Compound	Symmetry	Method	Resistivity times mean free path along worst axis [×10⁻¹⁶ Ω m²]
Au₂InSb	Amm2, No. 38	r²SCAN	13.7